Crystal  Space group  Theory  Result
SnTcF6  R-3, No. 148  r²SCAN  mean Sn Bader volume 20.0 Å^3; mean Tc Bader volume 10.6 Å^3; mean F Bader volume 16.2 Å^3
SmNi4Sn2  I4/mcm  r²SCAN  mean Sm Bader volume 19.3 Å^3; mean Ni Bader volume 13.7 Å^3; mean Sn Bader volume 19.8 Å^3
TiCrGe  Pnma, No. 62  r²SCAN  mean Ti Bader volume 11.3 Å^3; mean Cr Bader volume 13.3 Å^3; mean Ge Bader volume 21.0 Å^3
K2CrCl3F  Immm, No. 71  r²SCAN+U  mean K Bader volume 20.8 Å^3; mean Cr Bader volume 10.9 Å^3; mean Cl Bader volume 32.4 Å^3; mean F Bader volume 15.0 Å^3
Ta2NbRu3  Pmma, No. 51  r²SCAN  mean Ta Bader volume 13.8 Å^3; mean Nb Bader volume 12.5 Å^3; mean Ru Bader volume 18.1 Å^3
SrMg6Ni6  Immm  r²SCAN  mean Sr Bader volume 18.1 Å^3; mean Mg Bader volume 7.1 Å^3; mean Ni Bader volume 24.0 Å^3
La2RhAgC  P4/mmm, No. 123  r²SCAN  mean La Bader volume 22.8 Å^3; mean Rh Bader volume 24.2 Å^3; mean Ag Bader volume 29.8 Å^3; mean C Bader volume 12.7 Å^3
AlGeTe3  Cmc21, No. 36  r²SCAN+rVV10  mean Al Bader volume 8.8 Å^3; mean Ge Bader volume 18.5 Å^3; mean Te Bader volume 41.0 Å^3
Y2MoCrC3  Cm, No. 8  r²SCAN  mean Y Bader volume 14.7 Å^3; mean Mo Bader volume 16.7 Å^3; mean Cr Bader volume 10.9 Å^3; mean C Bader volume 14.3 Å^3
ordered LaAg2In0.5Ga1.5  P-4m2, No. 115  r²SCAN  mean La Bader volume 23.8 Å^3; mean Ag Bader volume 22.7 Å^3; mean In Bader volume 22.6 Å^3; mean Ga Bader volume 19.4 Å^3
Mg2ZnGa3  Fmmm  r²SCAN  mean Mg Bader volume 6.7 Å^3; mean Zn Bader volume 21.1 Å^3; mean Ga Bader volume 24.3 Å^3
MgTiZn2  Fm-3m, No. 225  r²SCAN  mean Mg Bader volume 5.6 Å^3; mean Ti Bader volume 12.8 Å^3; mean Zn Bader volume 22.5 Å^3